{"formula": "isolated neutral Al–V diatomic system", "case": "lowest electronic state found, spin-unrestricted", "xc": "scalar-relativistic r2SCAN", "net number of unpaired electrons at 0.15 Å": 2, "net number of unpaired electrons at 0.2 Å": 2, "net number of unpaired electrons at 0.25 Å": 2, "net number of unpaired electrons at 0.3 Å": 2, "net number of unpaired electrons at 0.35 Å": 2, "net number of unpaired electrons at 0.4 Å": 2}